Simulation summary

2H-molybdenum diselenide, B_Mo by HSE => nearest-neighbour B–Se distance, charge state 0 2.02 angstrom, B displacement from the ideal lattice site, charge state 0 0.92 angstrom, nearest-neighbour B–Se distance, charge state -1 2.03 angstrom, B displacement from the ideal lattice site, charge state -1 0.92 angstrom, nearest-neighbour B–Se distance, charge state -2 2.02 angstrom, B displacement from the ideal lattice site, charge state -2 0.87 angstrom
ordered GeSe0.75S0.25 in P-1, B_Ge, ordered-alloy cell, site 2i, Se coordination number 3, mean interatomic distance to these Se atoms 2.55 Å by HSE => nearest-neighbour B–Se distance, charge state +1 1.94 angstrom, B displacement from the ideal lattice site, charge state +1 1.19 angstrom, nearest-neighbour B–Se distance, charge state -1 2.06 angstrom, B displacement from the ideal lattice site, charge state -1 0.56 angstrom